crystal	symmetry	system	theory	remark	result
a-Ga-Zn-O (cation ratio Ga:Zn = 1:5)	-	O atom (neighbours Zn at 1.93 Å (which has 4 O), Zn at 1.94 Å (4 O), Zn at 1.95 Å (4 O), Zn at 1.97 Å (4 O)), defect-free, quenched sample 7, 1 eV broadening, energy scale calibrated to ZnO's measured peak	r2SCAN with half a core hole	such values missed their lab check; a learned potential made the glass	photon energy at which the O K-edge absorption cross section first reaches 0.25 Mb 532.33 eV; center of mass of the O K-edge XAS spectrum between 528 and 548 eV 538.93 eV; oxygen K-edge absorption peak energy (1st of 2 peaks) 537.1 eV; O K-edge absorption peak energy (2nd of 2 peaks) 539.2 eV
amorphous InGaZnO₄ surface with 6.9 OH groups per nm²	-	band of the Ga-O stretch of OH bonded to Ga (the higher in wavenumber of 2 such; one mode per cell) at the reacting site before the step O-H* + TiCl4 → O-TiCl3* + HCl, 1.2 nm² cell	PBEsol	such values missed their lab check in r2SCAN+rVV10; one small patch, and a learned potential made the glass	harmonic frequency 669 cm⁻¹
amorphous In-Ga-Zn oxide (In:Ga:Zn = 10:1:1)	-	H atom (of a hydroxyl; nearest O at 0.990 and 1.79 Å; its O has Zn at 2.00 Å (which has 5 O), In at 2.24 Å (6 O), In at 2.32 Å (6 O)) at interstitial H (charge +1; as a hydroxyl; nearest metals Zn at 2.5 Å, In at 2.8 Å, In at 2.9 Å, In at 3.0 Å and In at 3.0 Å)	HSE06 on r2SCAN geometries	such values missed their lab check, which had only other elements; a learned potential made the glass; the structure isn't a minimum in HSE06; includes a lasting rearrangement of the glass	nuclear quadrupole coupling constant C_Q of ²H 0.219 MHz; η (EFG) 0.04
4H-silicon carbide	P6₃mc	platinum interstitial (Ptᵢ), 4H polytype, charge +2, atom: Pt with 3 C at 1.84 to 2.15 Å and 4 Si at 2.19 to 2.55 Å, part of the defect	HSE06 ΔSCF on r2SCAN geometries	such values missed their lab check, which had only other elements	Pt 4f core-level binding energy shift relative to interstitial Pt in charge state 0 2.02 eV
α-cristobalite SiO2(101) with 4.9 single silanols per nm²	-	band of the Si-O stretch of O bonded to La and Si (the lower in wavenumber of 2 such; one mode per cell) at the reacting site after the step La-O-H* + Hf(NMe2)4 → La-O-Hf(NMe2)3* + HNMe2 (earlier: LaCp3 binds at O-H and loses Cp as CpH, then H2O replaces the grafted group's Cp with OH, releasing CpH (twice)), 1.6 nm² cell	PBEsol	such values missed their lab check in r2SCAN+rVV10; another conformer than in r2SCAN+rVV10; other bonds also changed, which the equation doesn't show; the product may have lower forms	harmonic frequency 978 cm⁻¹
fully H-terminated diamond(111) (1 ML, one H per top-layer C)	-	etch step (*C)3CH + HCl(g) → (*C)3CCl + H2(g) (HCl replacing H), 0.88 nm² cell	HSE06-D3(BJ)//r2SCAN+rVV10 with a CCSD(T) cluster correction	not checked against measurements	reactant adsorption energy (negative if bound) -0.14 eV; relative energy of the separated products (separated reactants = 0) 0.65 eV; reaction energy before product desorption (relative to isolated reactants) 0.59 eV; desorption energy of the gas-phase product 0.06 eV
bare (001) surface of monoclinic HfO₂	-	surface O atom (bonded to 4 Hf; 2.7 Å below the adsorbate-free surface's top heavy atom) beside intact adsorbed MoF6, coverage 0.95 per nm²	HSE06 ΔSCF on r2SCAN+rVV10 geometries	its lab check passed, but had no case like this; the surface is metastable, as it has a lower form; partly dissociated, with a bond stretched by over 18%; at best metastable, as a reacted form is lower; a bond of the surface opens	EB(O 1s) (adsorbate-free surface E_vac = 0, calibrated to one experimental line) 536.10 eV; ΔEB(O 1s) relative to the substrate line 0.06 eV
gaseous Ni(CO)2(py)	-	name: dicarbonyl(pyridine)nickel	binary-encounter-Bethe (BEB) theory on G0W0 levels//ωB97X-D3(BJ)	not checked against measurements	total electron ionization (EI) cross-section maximum 24.2 Å²; E(σ_max) for electron-impact ionization 88 eV
a-In-Ga-O (cation ratio In:Ga = 2:1)	-	In atom (bonded to 5 O; 3.60 Å from the defect) at interstitial H (charge -1; as a hydroxyl; nearest metals In at 2.6 Å, In at 2.8 Å, In at 2.8 Å, In at 2.8 Å and Ga at 2.8 Å)	r2SCAN	not checked against measurements; a learned potential made the glass; metals trap two of the electrons, and in HSE06 such forms are almost never as stable as charge +1; includes a lasting rearrangement of the glass; without the cell's charged background, about 0.2 eV higher per unit of positive charge; with the core hole its sign may differ	initial-state chemical shift of the In 1s binding energy from its mean in the defect-free film 0.51 eV; change in the atom's initial-state In 1s binding energy on introducing the defect 0.15 eV
CH₃OH* dissociating to CH₃O* + H* on Ru(101̄5) at 1.2 chd/nm²	-	1.69 nm² cell, chd: 1,3-cyclohexadiene	rev-vdW-DF2	-	length of the breaking O-H bond in the transition state 1.37 Å; ν_imag of the transition state (magnitude, slab frozen) 1077 cm⁻¹; net atomic Bader charges summed over the adsorbate in the transition state -0.34 e; change in forward activation energy on including zero-point energy -0.21 eV
orthorhombic IrSi	Pnma, no. 62	substitutional Bi impurity at the Ir site	RPBE on r2SCAN geometries	not checked against measurements	solution energy of Bi relative to bulk Bi and bulk Ir 3.96 eV
Mg grain-boundary diffusion in fcc Al along the Σ5 (210)[001] symmetric tilt boundary	-	-	r2SCAN	this method missed its lab check	solute segregation energy from the preferred site in bulk aluminum (negative for binding) -0.42 eV
aluminum nitride (AlN)	-	yttrium–nitrogen complex (Y_Al–Nᵢ), charge 0, spin 1/2, about Cs symmetry, nucleus: Al with 5 N at 1.88 to 1.91 Å, 1.9 Å from the atom with the most spin	r2SCAN on HSE06 geometries	the isotropic part lacks core polarization	isotropic ²⁷Al HFCC -12.3 MHz; axial part b of the aluminum-27 hyperfine interaction (A∥ = A_iso + 2b) 0.95 MHz
sapphire (alumina)	-	calcium–lanthanum complex (CaAl–LaAl), charge 0, spin 1/2, about C1 symmetry, nucleus: O with 4 Al at 1.84 to 1.98 Å, 2.74 Å from the atom with the most spin	DD-PBE0 on HSE06 geometries	-	isotropic part of the ¹⁷O hyperfine tensor -3.83 MHz; anisotropic part b of the ¹⁷O hyperfine interaction (A∥ = a_iso + 2b) -3.47 MHz; ¹⁷O nuclear quadrupole coupling e²Qq/h 2.30 MHz; net unpaired spin inside the atomic Voronoi polyhedron 0.018 electrons
purple plague (AuAl₂)	Fm3̄m	cadmium diffusion by exchange with a vacancy, on Al's site, paired with a vacancy of Al	optB86b-vdW on r2SCAN geometries	not checked against measurements	impurity–vacancy binding energy (positive if attractive) 0.06 eV
vacancy-compensated Ca-doped Pca2₁ Hf₀.₂₅Zr₀.₇₅O₂, Ca on 6.25% of cation sites and vacancies on 3.12% of O sites	-	stress-free, one quasi-random Zr23Hf7Ca2O62 cell	PBEsol	-	average low-frequency dielectric constant at constant strain 25.3; κ along the long axis a (static, fixed strain) 21.9; b-axis static k value at fixed strain 26.2; ε33^S (static, polar axis c) 27.7
SiO2 on Si(001) (model 2)	-	Si dangling bond (backed by three Si, a centre of the Pb family) with added F near the interface, 1.1 Å into the Si from interface 1	HSE06	one site in one model	total spin magnetization in charge state 0 0.00 μ_B; d(F–Si), shortest bond of the F atom, q = 0 1.614 Å; q_IAO(F), charge state 0 -0.54 e
Al(C2H5)3 adsorbed on Al-terminated γ-TiAl(110) precovered with 6.6 C2H5 per nm²	-	1.37 nm² cell	r2SCAN+rVV10//rev-vdW-DF2	the same calculation in rev-vdW-DF2 missed its lab check on clean surfaces; the surface itself rearranges; an adsorbed state may be short-lived; it may split as it lands; may include a further rebuilding of the surface; the slab's lower magnetic state isn't used; it binds differently on the clean surface	change in adsorption energy relative to the clean surface (positive = weaker binding) 0.65 eV
gallium antimonide (GaSb)	-	gallium-site erbium (ErGa), neutral, Er relaxed off the site, like an interstitial beside a vacancy, 1e20 defects/cm³	r2SCAN + T-matrix and Boltzmann transport	this method missed its lab check	average mass-only phonon-defect scattering rate at 0.5 THz 0.041 ns⁻¹; average mass-only phonon-defect scattering rate at 1 THz 1.5 ns⁻¹; average mass-only phonon-defect scattering rate at 1.5 THz 31 ns⁻¹; average mass-only phonon-defect scattering rate at 2 THz 16 ns⁻¹; average mass-only phonon-defect scattering rate at 3 THz 2.9 ns⁻¹
gas-phase formation of Sn(CH₃)₂(OH)₂ and CH₄ from Sn(CH₃)₃(OH) and H₂O by protonolysis	-	-	CCSD(T)//ωB97X-D3(BJ)	-	ΔH_rxn at 298 K -54.3 kJ mol⁻¹
rhombohedral BaTiO₃	R3m, #160	potassium dopant on a titanium site	r2SCAN with HSE06 band edges	a charge may not be stable; a further charge may be stable	most positive stable charge state 1 e
cubic indium oxide	-	magnesium–vacancy complex (MgIn–VIn), on the In site with 6 O neighbours at a mean 2.18 Å and the In site with 6 O neighbours at a mean 2.19 Å, net spin 3 μB at charge +1 and 2 μB at charge 0	HSE06	the same atoms are lower as another defect	mass-weighted structural difference ΔQ = (Σ mi ΔR_i²)^½ between charge states +1 and 0 2.95 amu^½ Å; maximum atomic displacement between charge states +1 and 0 0.16 Å
Pd diffusion in the fcc Rh matrix, away from grain boundaries	-	-	RPBE	the same calculation in r2SCAN missed its lab check	Pd_Rh–V_Rh pair migration barrier 1.72 eV
luzonite Ga3AlAs4	P-43m	Ca on Ga's site, an ordered alloy, with the pure elements as reservoirs	rev-vdW-DF2 with HSE06 band edges	not checked against measurements	defect formation energy with EF halfway between the VBM and CBM 0.30 eV; most stable charge state with the Fermi level at midgap -1 e
amorphous In-Ga oxide (In:Ga = 1:1)	-	O atom (neighbours Ga at 1.85 Å (which has 5 O), Ga at 2.02 Å (5 O), In at 2.19 Å (6 O), In at 2.31 Å (6 O)), defect-free, quenched sample 8, 1 eV broadening, energy scale calibrated to ZnO's measured peak	r2SCAN with half a core hole	not checked against measurements; a learned potential made the glass	maximum cross-section σ_max of the 1st of 2 O K-edge absorption peaks 1.15 Mb; X-ray absorption cross-section σ at the 2nd of 2 O K-edge peaks 1.06 Mb
near-interface Si dangling bond with three C back-bonds at SiO₂ on both polar faces of 4H-SiC, in model 3	-	0.6 Å into the 4H-SiC from interface 1, the Si face, (0001), of 4H-SiC against SiO2, total charge 0, reaction: Si• + HCl → Si-Cl + H	HSE06	one path at one site in one model; not checked against measurements	ΔE of reaction, isolated reactants to isolated products 0.18 eV
wurtzite GaN	P63mc	Al on Ga's site next to interstitial N, charge +3, C3v symmetry, atom: the defect's N, with 1 N and 1 Al as neighbours	r2SCAN	-	on-site force constant along the stiffest axis (all other atoms fixed) 124.2 eV/Å²; on-site IFC (intermediate axis, other atoms fixed) 6.07 eV/Å²; on-site IFC (softest axis, other atoms fixed) 6.00 eV/Å²
iridium (Ir)	Fm3̄m	cleavage through a sheet of Pd on Ir sites in the (111) plane, 3.91 Pd per nm² or 1 per 4 primitive cells of the plane, neutral cell, cut between atomic planes 2.22 Å apart	PBEsol on rescaled r2SCAN geometries	not checked against measurements	relaxed cleavage energy (sum over both faces) 5.00 J/m2
zircon-type hafnium silicate	-	fluorine–phosphorus complex (FO–PSi), charge 0, atom: Hf with 7 O at 2.10 to 2.26 Å and 1 F at 2.20 Å, 2.2 Å from the defect	r2SCAN ΔSCF	such values missed their lab check, which had only other elements; the frozen core may make Hf's shifts 10 to 20% too large	Hf 4f core-level shift relative to the perfect crystal 0.10 eV; initial-state Hf 4f binding-energy shift with respect to the pristine crystal 0.11 eV; ΔEB(Hf 4f) due to final-state effects (vs. the pristine host) -0.01 eV
gas-phase ligand-exchange reaction Pt(CH₂CHCH₂)₂ + GeH₄ → PtH(CH₂CHCH₂) + GeH₃CH₂CHCH₂	-	-	transition-state theory with Eckart tunneling on PW6B95-D3(BJ)//ωB97X-D3(BJ)	not checked against measurements	base-10 logarithm of the limiting high-pressure rate constant k∞ in cm³ molecule⁻¹ s⁻¹ at 100 °C -25.3; base-10 logarithm of the limiting high-pressure rate constant k∞ in cm³ molecule⁻¹ s⁻¹ at 200 °C -22.8; base-10 logarithm of the limiting high-pressure rate constant k∞ in cm³ molecule⁻¹ s⁻¹ at 300 °C -21.1; base-10 logarithm of the limiting high-pressure rate constant k∞ in cm³ molecule⁻¹ s⁻¹ at 400 °C -19.9
interstitial H in amorphous Sn-Zn oxide (Sn:Zn = 1:1)	-	mean over samples	DD-PBE0 + transition-state theory with r2SCAN prefactors	a learned potential made the glass; the activation energy is too high, to judge by measurements on In-Ga-Zn oxides	effective activation energy of defect diffusion, charge state +1, 100 to 400 °C 1.18 eV
amorphous In-Ga oxide (In:Ga = 3:1)	-	O atom (bonded to 4 In; 3.70 Å from the defect) at an O vacancy holding two H (charge 0; as two H on metals; the missing O was bonded to 3 In and 1 Ga; nearest metals In at 2.1 Å, Ga at 2.2 Å, In at 2.3 Å, In at 2.4 Å and In at 3.3 Å)	r2SCAN	not checked against measurements; a learned potential made the glass; with the core hole its sign may differ	initial-state chemical shift of the O 1s binding energy from its mean in the defect-free film 0.16 eV; change in the atom's initial-state O 1s binding energy on introducing the defect 0.25 eV